Calculated properties

formula  case  method  remark  result
the reaction CF3C(O)CO* → CF3CO* + CO* on Ir(100)  -  RPBE//rev-vdW-DF2  -  Ea from the adsorbed reactant 0.02 eV
elementary step MoF5* → MoF4* + F* on Si-covered Mo(110) with 10.7 preadsorbed Si atoms per nm²  1.12 nm² cell  RPBE//rev-vdW-DF2  a ligand has nearly left the adsorbed molecule; the top lies below the separated reactants or products  Ea from the adsorbed reactant -0.02 eV
CH3OH* → CH3* + OH* on ruthenium(10-15) with a preadsorbed acac layer of 1.8 acac per nm²  1.69 nm² cell, acac: acetylacetonate  r2SCAN+rVV10//rev-vdW-DF2  the same calculation in rev-vdW-DF2 missed its lab check on clean surfaces' barriers; the barrier may be too high, as the path starts above the reactants' lowest state  Ea from the adsorbed reactant 2.08 eV; reverse reaction barrier with respect to separately adsorbed products 3.22 eV; apparent activation energy relative to the gas-phase reactant 0.39 eV
the reaction Rh(acac)(cod)* → Rh(CH3C(O)CHC(CH2)O)(cod)* + H* on Rh(111) precovered with 11.4 Al per nm²  1.57 nm² cell, acac: acetylacetonate, cod: 1,5-cyclooctadiene  rev-vdW-DF2  this method missed its lab check on clean surfaces' barriers; a bond is so stretched that an adsorbate may be little more than its pieces; the layer has a lower arrangement that the search missed; the surface itself rearranges; the search may have missed a lower arrangement of the layer  Ea from the adsorbed reactant 1.53 eV